Simulation summary

Compound & Space group & System & Method & Remark & ΔE_sub [eV] \\
\hline
ordered Sn₀.₂₅Si₀.₂₅Ge₀.₅ & R3m & antimony replacing silicon (Sb_Si) (site 2 of 2), substituted fraction x = 1/8 & PET-MAD-S 1.6 (machine-learned potential) & - & 0.35 \\
VAl₃O₆ & R3 & titanium replacing vanadium (Ti_V), substituted fraction x = 1/4 & GGA-PBE & - & -1.64 \\
Si3Ge & P-4m2 & As substituting for Si (next to 2 Ge and 2 Si), 1 in 24 & PET-OMAD-S (machine-learned potential) & - & 0.40 \\
InAl2GaO6 & R3 & Sn substituting for In, 1 in 4 & MACE-MPA-0 (machine-learned potential) & - & 0.68 \\
GeSi₂N₄ & Pm & carbon replacing nitrogen (C_N) (site 5 of 8), substituted fraction x = 1/16 & vdW-DF-C09 & doubtful: it includes the strain energy of another functional's geometry & 3.56 \\
InGaAl2N4 & Pm & Mg substituting for Ga, 1 in 4 & SevenNet-l3i5+D3(BJ) (machine-learned potential) & - & 0.66 \\
Cd3S2Se & P-3m1 & N substituting for S, 1 in 8 & MACE-MPA-0 (machine-learned potential) & - & 3.16 \\
MnFe2Al & I4/mmm & W substituting for Mn, 1 in 8 & SevenNet-l3i5 (machine-learned potential) & - & -0.17 \\
IrO₂ & P4₂/mnm & silicon replacing iridium (Si_Ir), substituted fraction x = 1/8 & r²SCAN & - & -4.87 \\
ordered Ga₁.₅Al₀.₅O₃ & R3 & silicon replacing aluminum (Si_Al), substituted fraction x = 1/4 & GGA-PBEsol & - & 2.93 \\
Si₂CGe & R3m & arsenic replacing carbon (As_C), substituted fraction x = 1/7 & SevenNet-l3i5 (machine-learned potential) & doubtful: it relaxed to a cell whose proportions differ from the given one's by over 8% & -0.01 \\
thenardite (Na2SO4) & Fddd & F substituting for O, 1 in 16 & DFT-LDA & doubtful: it includes the strain energy of another functional's geometry & 1.10 \\